We ran WC on the (010) surface of BiAs3Se6 (P2_1/m, no. 11) (3.8 Å slab) and found that its calculated lowest direct bandgap is 1.418 eV.
We ran PET-OMat-S (machine-learned potential) on Mg2LaCd3 (Amm2) and found that its cell volume per atom is 25.3 Å^3/atom.
When the (001) surface of Ni5SnAs2 (Immm) (11.1 Å film) is calculated with r²SCAN, the vacuum work function is 5.05 eV.
We ran r²SCAN on a neutral interstitial hydrogen atom in CuAl4 (I4/mmm, no. 139) (supercell size: 25 atoms) (remark: doubtful: the k-mesh, or the interpolation on it, may be too coarse) and found that its D(E) averaged from about 0.4 eV below to about 0.4 eV above EF is 0.291 states/eV per atom.
When BiSb3Se2Te4 (Pm, no. 6) is calculated with PET-OMAD-S+D3(BJ) (machine-learned potential), the polycrystalline shear modulus in the Voigt-Reuss-Hill approximation is 20.72 GPa, the Young's modulus E in the Hill approximation is 54.19 GPa, the maximum phonon frequency at Γ (simulation cell) is 172.1 cm^-1, the ΔH_mix relative to Sb2SeTe2 (R-3m) and Bi2SeTe2 (R-3m) is 0.133 meV atom⁻¹ and the Poisson's ratio (Voigt–Reuss–Hill average) is 0.308.
We ran r²SCAN on lithium replacing magnesium (site 2 of 3) in Mg3CdZn4S8 (Cm, no. 8) (1-in-6 replacement) and found that its length of lattice vector a is 26.59 Å, its lattice constant b is 3.876 Å, its lattice parameter c is 6.812 Å, its average bond length at the dopant site (4 nearest neighbors) is 2.410 Å and its relative change in volume per atom is -0.925 %.
When In6Sn7 (R-3m, no. 166) is calculated with r²SCAN, the calculated bandgap energy is 0.00 eV.
When In substituting for W in WMoSe3Te (P-3m1) (16.7% In) is calculated with HSE (remark: doubtful: the moment doesn't fit the electron count, so bands are partly filled on this k-mesh), the net μ_spin per cell is 1.222 μ_B and the maximum spin magnetic moment on a single atom is 0.242 μ_B.
When the (11-20) surface of PbSnO3 (R-3c) (8.7 Å film) is calculated with GGA-PBEsol, the E_surf is 1.10 J m⁻².
We ran GGA-PBEsol on a (100)-cut slab of BaCoSi2 (film thickness ~10 Å, plane indexed on the ordered lattice, Ca replacing the outermost Ba atoms) and found that its ⟨dNN⟩ is 2.493 Å, its thickness t measured between outermost atomic centres is 7.786 Å and its nearest-neighbor distance between a substituted site and the rest of the film is 3.038 Å.
We ran HSE on Sc3Ga4AlAs8 (Pm, no. 6) and found that its ΔEf is -0.65 eV/atom.
We ran PET-OMAD-S+D3(BJ) (machine-learned potential) on a nanosheet of antimony(III) telluride (Sb2Te3) (P-3m1, no. 164) (number of layers: 1) and found that its ΔEf is 0.03 eV/atom.
When a sheet of W2O3I4 (C2/m) (1 layer) is calculated with rVV10, the cleaving energy is 0.33 J m⁻².
When a neutral cesium vacancy in Cs2BaSn2S4 (C2/m, no. 12) (supercell size: 27 atoms) is calculated with HSE, the calculated energy of the lowest unoccupied state relative to the highest occupied state is 0.000 eV.
When Ir4Mg2CdSi (Fmm2, no. 42) is calculated with LDA (remark: doubtful: it includes the strain energy of another functional's geometry), the ΔH_mix relative to Ir4Cd3Si (I4/mmm) and Ir4Mg3Si (I4/mmm) is -30.35 meV atom⁻¹.
When Ca substituting for Sr (next to 4 In and 3 Sn) in Sr2InSn (P21/m) (1 in 16) is calculated with r²SCAN, the substitutional energy is 0.12 eV.
We ran r²SCAN on the (100) surface of Pb3CdS4 (Imm2, no. 44) (6.1 Å slab) and found that its E_surf is 0.61 J m⁻².
When MnRh3Ga2 (P-3m1, no. 164) is calculated with SevenNet-0 (machine-learned potential), the polycrystalline shear modulus in the Voigt-Reuss-Hill approximation is 26.87 GPa, the Young's modulus E in the Hill approximation is 76.73 GPa, the second-order elastic constant C11 is 236.1 GPa, the second-order elastic constant C12 is 170.5 GPa, the second-order elastic constant C13 is 130.9 GPa and the second-order elastic constant C33 is 262.9 GPa.
When BaTa3NbO6 (Pmmm, no. 47) is calculated with vdW-DF-C09 (remark: doubtful: it includes the strain energy of another functional's geometry), the ΔH_mix relative to BaNb4O6 (P4/mmm) and BaTa4O6 (P4/mmm) is -6.053 meV atom⁻¹.
When a neutral hafnium interstitial in Hf3TiS4Se4 (P-3m1, no. 164) (supercell size: 36 atoms) is calculated with r²SCAN+D3(BJ), the calculated energy of the lowest unoccupied state relative to the highest occupied state is 0.000 eV.
We ran vdW-DF2 on a neutral francium vacancy in Fr4TiSe4 (I-42m, no. 121) (36-atom cell, chemical potentials of the pure elements) (remark: doubtful: it includes the strain energy of another functional's geometry) and found that its formation energy is 2.71 eV.
We ran HISS on Ba2Sr2Ca3 (R-3m) and found that its D(E) averaged from about 0.4 eV below to about 0.4 eV above EF is 1.182 states/eV per atom.
We ran HISS on Ti substituting for V in CaVO2 (C2/m) (1 in 8) and found that its calculated largest Eg near the Fermi energy is 2.819 eV, its calculated energy of the lowest unoccupied state relative to the highest occupied state is 2.819 eV and its maximum spin magnetic moment on a single atom is 2.434 μ_B.
When HfZrTiS3Se3 (R3, no. 146) is calculated with r²SCAN+D3(BJ), the cell volume per atom is 22.7 Å^3/atom.